Computed values

compound; space group; system; theory; remark; vertical emission energy for radiative electron capture by the +1 state [eV]
orthorhombic ordered Hf0.5Zr0.5O2; Cmmm; Si incorporated on the Zr sublattice (SiZr); r²SCAN with HSE06 band edges + a polaron self-interaction correction; such peaks were too low in GaN; 3.01